DFT results

At the r2SCAN+rVV10 level, tricarbonyl(trimethylenemethane)ruthenium adsorbed on a full inhibitor layer of methanesulfonic acid (bound by MeSO3H + NH2* → CH3SO3* + NH3; 3.4 per nm²) on amorphous Si3N4 with 4.3 NH2 and 4.3 NH per nm² (1.16 nm² cell) (remark: one patch of a glass that a learned potential made; the slab has a lower form) shows a minimum O(molecule)–H(surface) distance of 2.23 Å, a Δz of the precursor's Ru from the undisturbed layer's top heavy atom, positive above it of 1.8 Å and a net Bader charge of the adsorbed molecule of 0.00 e.